Simulation summary

compound	system	functional	remark	segregation energy from its most stable form, which pushes one Co off its site into an interstice, in bulk CoSi2 (negative if bound) (most stable site) [eV]
interstitial B at the coincidence interface of Si-terminated CoSi2(111) with N-terminated wurtzite AlN(000-1)	one solute atom per 1.10 nm², matched at 9:13 surface cells, rotated by 13.9°, AlN strained by 0.7% and 0.7%	DFT-PBEsol	not checked against measurements; an idealized interface, with no sites tried inside the AlN; it's nearly two separate defects in one place; may depend strongly on the coverage	-0.94